compound  space group  theory  mean density of states in a window of roughly ±0.2 eV centred on EF [states/eV per atom]
Al2Zr6PN  C2/m  HSE06 hybrid DFT  0.442